First-principles data

formula & space group & case & functional & remark & substitution energy [eV] \\
\hline
Sc5SiS5 & C2/m & Y substituting for Sc (site 1 of 3), 1 in 20 & HSE06 & - & -0.14 \\
rock-salt tin selenide & Fm-3m & Si_Se, substitution level 1/16 & WC & doubtful & 2.17 \\
hexagonal hafnium diboride & - & Br_B, substitution level 1/16 & GGA-PBEsol & - & 9.81 \\
In3P2As & P-4m2 & Ga substituting for In (site 2 of 3), 1 in 24 & LDA & doubtful: it includes the strain energy of another functional's geometry & -0.20 \\